DFT results

Task: estimate the r2SCAN meta-GGA result for ScAuZnGa (F-43m).
Answer: average Sc Bader charge 1.53 e, average Au Bader charge -1.31 e, average Zn Bader charge 0.22 e and average Ga Bader charge -0.44 e